Crystal, Symmetry, System, experiment, Theory, Remark, Result
Rb-Na-Bi compound RbNa2Bi, Pmmn, -, -, TASK, -, effective mass of electrons 0.19 m₀
Au-In compound AuIn2, Fm-3m, shear strain of +3.6% between the [001] and [110] directions, -, DFT-PBEsol, -, shear stress 0.833 GPa
lanthanum indium bismuth selenide (LaIn2BiSe4), P2/m, "+2.4% (010) biaxial strain, out-of-plane dimension fixed", -, PBE0, -, theoretical direct band gap 1.870 eV; median optical transition energy E_med 4.170 eV
Cl4Cu4I2KRb, Pm, "+4.5% (100) biaxial strain, out-of-plane dimension fixed", -, DFT-PBEsol, -, E_strained − E_unstrained 8.398 meV per atom; mean in-plane stress σ_∥ (positive = tensile) 1.179 GPa
3R graphite (carbon), -, -0.75% uniaxial deformation along [11-20], unstrained C (phase not stated): band gap 5.47 eV (300 K), optB88-vdW, -, theoretical E_gap 0.00 eV
Br2Cl2MgTl2, I4/mmm, -, -, DD-RSH-CAM, -, theoretical direct band gap 5.501 eV
scandium molybdenum oxide (Sc6MoO12), R-3, -, -, DFT-PBEsol, -, hole effective mass (harmonic mean over directions) 1.092 m₀
ScNbMnFe, P42/mmc, +4.5% biaxial strain in the (001) plane, -, DFT-PBEsol, -, net magnetic moment μ 0.16 Bohr magnetons per atom
BrI2Li3, Imm2, -, -, DFT (LDA), -, effective mass of electrons 0.35 m₀
niobium gallium carbide MAX phase, -, +2.4% uniaxial deformation along [11-20], -, MGGAC, -, density of states within about 0.2 eV of the Fermi energy 0.429 states/eV per atom
molybdenum copper sulfide (MoCu3S4), P-43m, -, -, DFT-PBEsol, -, density of states within about 0.2 eV of the Fermi energy 0.856 states/eV per atom; electron spin polarization in an energy window around E_F 27.12 %; Hill-averaged shear modulus G_H 17.79 GPa; VRH Young's modulus 46.36 GPa; elastic stiffness c11 61.68 GPa; elastic stiffness c12 28.07 GPa
Sn3Bi2Se3Te3, C2/m, -, -, DFT-r2SCAN, -, volume per atom 31.2 A^3/atom
MoOs3, Pmmn, -, -, DFT-r2SCAN, -, length of lattice vector a 4.366 Å; b-axis lattice constant 5.508 Å; lattice parameter c 4.783 Å; density 19.25 g/cm3; mean NN distance 2.695 Å; min. Mo–1NN distance 2.699 Å
Hf-Ni compound HfNi7, P-6m2, shear strain of +2.4% between the [1-100] and [0001] directions, -, DFT-r2SCAN, -, net magnetic moment μ 0.28 Bohr magnetons per atom
Sr2Au6In, Fm-3m, at 0.5 GPa, -, DFT-PBEsol, doubtful, density of states within about 0.2 eV of the Fermi energy 0.252 states/eV per atom
rhenium diboride, P63/mmc, -, -, DFT-PBEsol, -, density of states within about 0.4 eV of the Fermi energy 0.362 states/eV per atom